Computed values

We ran DFT-LDA on the (010) surface of SrSiO3 (Pna21) (11.3 Å film) and found that its ionization energy is 5.4 eV. When BrOYb (P4/nmm, No. 129) is calculated with vdW-DF2 (remark: 4f levels left out), the theoretical band gap is 4.0 eV. We ran GW (G₀W₀@r2SCAN) on tungsten chloride (WCl<sub>4</sub>) (C2/m, No. 12) and found that its theoretical gap between filled and empty levels is 1.438 eV. We ran PET-OMAD-S (machine-learned potential) on zirconium titanium niobium nitride (ZrTi<sub>2</sub>Nb<sub>2</sub>N<sub>5</sub>) (I4mm, No. 107) and found that its lowest optical phonon at the zone centre (negative if imaginary) is 93.44 cm⁻¹. We ran PET-OMat-S (machine-learned potential) on In<sub>Cu</sub><sup>0</sup> in CoCuIn<sub>2</sub> intermetallic (P4/mmm, No. 123) (32-atom supercell, referenced to the pure elements) (remark: doubtful: it relaxed to a cell whose proportions differ from the given one's by over 8%) and found that its formation energy is 1.2 eV. When a sheet of CdMn2Br6 is calculated with DFT (PBEsol), the electron affinity is 4.3 eV. We ran WC on Ba substituting for Sr in SrY3Zn4 (P4/mmm) (1 in 4) and found that its density of states within about 0.4 eV of the Fermi level is 0.832 states/eV per atom. When KNa2LaI6 (R3) is calculated with MACE-MPA-0 (machine-learned potential), the formation energy is -1.6 eV/atom. When Hf<sub>3</sub>S<sub>5</sub>Te (R3, No. 146) is calculated with PET-OMat-S+D3(BJ) (machine-learned potential), the formation energy is -1.5 eV/atom. When NiAuBi3 (P21/m) is calculated with HSE06 hybrid DFT, the theoretical band gap is 0.0 eV. We ran HSE06 hybrid DFT on the (010) Ba<sub>2</sub>Bi<sub>2</sub>O<sub>2</sub>Te<sub>3</sub> surface (C2/m, No. 12) (8.7-Å-thick slab) and found that its electron affinity is 2.9 eV. We ran DFT-LDA on a (100)-oriented surface of hafnium iron germanide (HfFeGe) (I4/mmm, No. 139) (7.5-Å-thick slab) and found that its net magnetic moment is 0.2 μB/atom. We ran r2SCAN meta-GGA on the (10-10) surface of Cr3Fe3GeAs2 (P-62m) (10.2 Å film) (remark: doubtful) and found that its work function is 4.2 eV. When Au substituting for Mg in CsRbMg2Bi2 (P4mm) (1 in 8) is calculated with DFT (PBEsol), the substitution energy is 1.2 eV. When Ag<sub>Ni</sub> in nickel zinc arsenide (NiZnAs) (F-43m, No. 216) (substituted fraction x = 1/8) is calculated with SCAN (remark: doubtful: it includes the strain energy of another functional's geometry), the substitution energy is 1.2 eV. When Ba2ZnAsSb (P21/m) is calculated with r2SCAN meta-GGA, the hole mass (harmonic mean over directions) is 0.215 m_e.